DFT results

## BaF2(111), reaction Ba* + 2 F* + Ga(NMe2)3(g) → Ba vacancy + BaF(NMe2)(g) + GaF(NMe2)2(g) at a top Ba atom (originally bonded to 7 F), 1.48 nm² cell
r2SCAN+rVV10 results
remark: this method missed its lab check on which materials etch
overall reaction energy per atom removed: 6.95 eV

## ScF3(100) slab at its fivefold-coordinated site, reaction Sc* + 3 F* + 2 HI(g) → Sc vacancy + ScFI2(g) + 2 HF(g) at a top Sc atom (originally bonded to 5 F), 1.62 nm² surface cell
r2SCAN+rVV10 results
remark: this method missed its lab check on which materials etch; includes a rearrangement of the surface; the vacancy's form may be peculiar to r2SCAN+rVV10
overall reaction energy per atom removed: 5.79 eV

## GaF3(01-12) slab at its fivefold-coordinated site, reaction Ga* + 3 F* + 3 CF3COOH(g) → Ga vacancy + Ga(CF3COO)3(g) + 3 HF(g) at a top Ga atom (originally bonded to 5 F), 2.01 nm² surface cell
RPBE//r2SCAN+rVV10 results
remark: r2SCAN+rVV10 missed its lab check on which materials etch
overall reaction energy per atom removed: 2.34 eV

## Fe(s) (Im-3m), etch reaction Fe(s) + 2 HCl(g) + 2 NH3(g) → FeCl2(NH3)2(g) + H2(g)
r2SCAN+rVV10 results
overall reaction energy per atom removed: -1.59 eV

## fluorinated bixbyite Y2O3(111) with 3.1 F/nm², reaction Y* + 3 F* + 2 CH3OH(g) → Y vacancy + YF(OCH3)2(g) + 2 HF(g) at a top Y atom (originally bonded to 3 O and 3 F), 1.94 nm² surface cell
r2SCAN+rVV10 results
remark: this method missed its lab check on which materials etch
overall reaction energy per atom removed: 9.90 eV

## HfF4(100), reaction Hf* + 4 F* + 2 iPrOH(g) → Hf vacancy + HfF2(OiPr)2(g) + 2 HF(g) at a top Hf atom (originally bonded to 6 F), 1.52 nm² surface cell
HSE06-D3(BJ)//r2SCAN+rVV10 results
remark: r2SCAN+rVV10 missed its lab check on which materials etch
overall reaction energy per atom removed: 3.85 eV

## fluorinated alpha-Al2O3(0001), 15.3 F/nm², reaction Al* + 3 F* + NH3(g) → Al vacancy + AlF2(NH2)(g) + HF(g) at a top Al atom (originally bonded to 3 O and 3 F), 1.37 nm² surface cell
RPBE//r2SCAN+rVV10 results
remark: r2SCAN+rVV10 missed its lab check on which materials etch
overall reaction energy per atom removed: 3.30 eV

## fluorinated (-111)-oriented slab of monoclinic HfO2 with 18.3 × 10¹⁴ fluorine atoms per cm², reaction Hf* + 4 F* + 3 C2H6(g) → Hf vacancy + HfF(C2H5)3(g) + 3 HF(g) at a top Hf atom (originally bonded to 6 F; already out on the surface, 6.3 Å from its lattice site), rebuilt surface, 1.31 nm² simulation cell
ωB97M-V//r2SCAN+rVV10 results
remark: r2SCAN+rVV10 missed its lab check on which materials etch; the surface has many rebuilt forms, and lower ones may exist; the surface is metastable, as it has a lower form
overall reaction energy per atom removed: 9.91 eV

## CuBr(s) (F-43m), etch reaction CuBr(s) + 2 PMe3(g) → CuBr(PMe3)2(g)
rev-vdW-DF2//r2SCAN+rVV10 results
remark: only r2SCAN+rVV10 has a lab check's verdict
overall reaction energy per atom removed: -0.93 eV

## MnCl2(s) (R-3m), etch reaction MnCl2(s) + dmpe(g) → MnCl2(dmpe)(g) (dmpe = 1,2-bis(dimethylphosphino)ethane)
ωB97M-V//r2SCAN+rVV10 results
remark: only r2SCAN+rVV10 has a lab check's verdict
overall reaction energy per atom removed: 0.64 eV

## SnF4(001), reaction Sn* + 4 F* + 4 Zn(C2H5)2(g) → Sn vacancy + Sn(C2H5)4(g) + 4 ZnF(C2H5)(g) at a top Sn atom (originally bonded to 6 F), 1.65 nm² surface cell
HSE06-D3(BJ)//r2SCAN+rVV10 results
remark: r2SCAN+rVV10 missed its lab check on which materials etch
overall reaction energy per atom removed: 2.06 eV

## CaF2(111), reaction Ca* + 2 F* + 2 Ga(NMe2)3(g) → Ca vacancy + Ca(NMe2)2(g) + 2 GaF(NMe2)2(g) at a top Ca atom (originally bonded to 7 F), 1.52 nm² surface cell
HSE06-D3(BJ)//r2SCAN+rVV10 results
remark: r2SCAN+rVV10 missed its lab check on which materials etch
overall reaction energy per atom removed: 8.33 eV

## CuCl(110), reaction Cu* + Cl* + HBr(g) → Cu vacancy + CuBr(g) + HCl(g) at a top Cu atom (originally bonded to 3 Cl), 1.60 nm² surface cell
HSE06-D3(BJ)//r2SCAN+rVV10 results
remark: r2SCAN+rVV10 missed its lab check on which materials etch; the whole slab distorted, so it may not be the real surface
overall reaction energy per atom removed: 2.69 eV

## fluorinated rutile SnO2(110), with 9.3 F per nm², reaction Sn* + 4 F* + NH3(g) → Sn vacancy + SnF3(NH2)(g) + HF(g) at a top Sn atom (originally bonded to 5 O and 1 F), 1.29 nm² cell
HSE06-D3(BJ)//r2SCAN+rVV10 results
remark: r2SCAN+rVV10 missed its lab check on which materials etch; sensitive to the slab's thickness
overall reaction energy per atom removed: 5.97 eV

## CrF3(01-12) slab at its fivefold-coordinated site, reaction Cr* + 3 F* + Hacac(g) → Cr vacancy + CrF2(acac)(g) + HF(g) at a top Cr atom (originally bonded to 5 F), 1.27 nm² surface cell
HSE06-D3(BJ)//r2SCAN+rVV10 results
remark: r2SCAN+rVV10 missed its lab check on which materials etch; includes a rearrangement of the surface
overall reaction energy per atom removed: 5.18 eV

## clean (100) surface of CaO, reaction Ca* + 2 HCl(g) + TMEDA(g) → Ca vacancy holding 2 H + CaCl2(TMEDA)(g) (TMEDA = tetramethylethylenediamine) at a top Ca atom (originally bonded to 5 O), 1.37 nm² surface cell
r2SCAN+rVV10 results
remark: not checked against measurements
overall reaction energy per atom removed: -1.91 eV

## clean (111) surface of Cu2O, reaction Cu* + HCl(g) + 2 NH3(g) → Cu vacancy holding 1 H + CuCl(NH3)2(g) at a top Cu atom (originally bonded to 1 O), 1.24 nm² surface cell
RPBE//r2SCAN+rVV10 results
remark: not checked against measurements; its electronic state is in doubt
overall reaction energy per atom removed: -0.86 eV

## CdF2(111), reaction Cd* + 2 F* + C2H6(g) → Cd vacancy + CdF(C2H5)(g) + HF(g) at a top Cd atom (originally bonded to 7 F), 1.50 nm² surface cell
RPBE//r2SCAN+rVV10 results
remark: r2SCAN+rVV10 missed its lab check on which materials etch
overall reaction energy per atom removed: 2.95 eV

## (110)-oriented α-PdCl2, reaction Pd* + 2 Cl* + Hhfac(g) → Pd vacancy + PdCl(hfac)(g) + HCl(g) at a top Pd atom (originally bonded to 4 Cl), 1.55 nm² surface cell
r2SCAN+rVV10 results
remark: this method missed its lab check on which materials etch
overall reaction energy per atom removed: 4.80 eV

## amorphous ZrF4 (a-ZrF4), reaction Zr* + 4 F* + 2 PMe3(g) → Zr vacancy + ZrF4(PMe3)2(g) at a top Zr atom (originally bonded to 6 F), 1.39 nm² surface cell
ωB97M-V//r2SCAN+rVV10 results
remark: not checked against measurements; one site of one small amorphous model
overall reaction energy per atom removed: 1.40 eV

## LiF(s) (Fm-3m), etch reaction LiF(s) + 2 N2H4(g) → LiF(N2H4)2(g)
RPBE//r2SCAN+rVV10 results
remark: only r2SCAN+rVV10 has a lab check's verdict
overall reaction energy per atom removed: 0.82 eV

## fluorinated bixbyite In2O3(111), with 3.4 F per nm², reaction In* + 3 F* + 3 Htfac(g) → In vacancy + In(tfac)3(g) + 3 HF(g) (tfac = trifluoroacetylacetonate) at a top In atom (originally bonded to 3 O and 3 F), 1.78 nm² cell
r2SCAN+rVV10 results
remark: this method missed its lab check on which materials etch
overall reaction energy per atom removed: 4.81 eV

## amorphous AlF3 (a-AlF3), reaction Al* + 3 F* + TMEDA(g) → Al vacancy + AlF3(TMEDA)(g) (TMEDA = tetramethylethylenediamine) at a top Al atom (originally bonded to 5 F), 1.39 nm² surface cell
rev-vdW-DF2//r2SCAN+rVV10 results
remark: not checked against measurements; one site of one small amorphous model
overall reaction energy per atom removed: 1.69 eV

## bulk InF3 (R-3c), etch reaction InF3(s) + Hacnac(g) → InF2(acnac)(g) + HF(g) (acnac = 4-iminopent-2-en-2-olate)
rev-vdW-DF2//r2SCAN+rVV10 results
remark: only r2SCAN+rVV10 has a lab check's verdict
overall reaction energy per atom removed: 2.12 eV